Computed values

Formula, Space group, System, Method, Result
VNbC2, Pmm2, -, optB86b-vdW, density of states within about 0.2 eV of the Fermi level 1.000 states/eV per atom; mean Fermi velocity 2.522 10⁵ m/s
Sc4SiSe3, I4/mmm, +2% [100] uniaxial strain, WC, density of states within about 0.2 eV of the Fermi level 0.438 states/eV per atom